diamond cubic Si (Fd-3m), Au on Si's site next to interstitial Na, charge +1, spin 1/2, about Cs symmetry, nucleus: Na with 9 Si at 2.52 to 2.84 Å and 1 Au at 2.68 Å, part of the defect, 4.47 Å from the atom with the most spin by hybrid DFT (HSE06) (remark: the ground state is unsure; the isotropic part lacks core polarization) -> ²³Na HFC principal value A_i (smallest in magnitude) 0.79 MHz, principal ²³Na hyperfine coupling constant (intermediate in magnitude) 1.00 MHz, largest-magnitude principal value of the ²³Na hyperfine tensor 2.67 MHz